DFT results

HSE06 (partly with r2SCAN force constants) + T-matrix gives interstitial Co in 3C-SiC (F-43m) (charge -1) (remark: not checked against measurements; the defect's scattering is probably a little low; a charged defect's resonance can depend on the cell's size) a lowest frequency of resonant phonon scattering, identified from phase shifts, sharp or broad of 5.7 THz.
HSE06 (partly with r2SCAN force constants) + T-matrix predicts that Ta on Al's site in wurtzite AlN (P63mc) (charge +1, 1 unpaired electron) (remark: not checked against measurements; the defect's scattering is probably a little low; a charged defect's resonance can depend on the cell's size; leaves out scattering by the defect's spin or reorientation; from a small supercell, whose images affect the defect strongly; the force constants are rough) has a lowest frequency of resonant phonon scattering, identified from phase shifts, sharp or broad of 2.4 THz.